Computed values

| formula | case | method | remark | polarization reversal barrier [meV per formula unit] |
|---|---|---|---|---|
| polar Pca2₁ phase of Hf₀.₅Zr₀.₅O₂ with 6.25 cat.% Sr and compensating vacancies on 3.12% of O sites | 0 GPa, one Hf₁₅Zr₁₅Sr₂O₆₂ quasirandom supercell, spatially uniform +P to −P switching, cross-plane oxygen motion through Pbcm | HSE06 on r2SCAN+rVV10 geometries | not checked against measurements | 153.6 |